DFT results

r2SCAN gives S_Sb substitutional defect at a 90° Shockley partial with Sb core in Ga1 Sb1 (space group No. 216) (Burgers vector 1/6⟨112⟩, line along ⟨110⟩, glide plane (111), core structure: glide set, with the double-period reconstruction, one defect per 17.3 Å of line) a shortest interatomic distance from S in the bulk crystal (charge state +1) of 2.54 Å and a Löwdin atomic charge on S in the bulk (q = +1) of -0.11 e.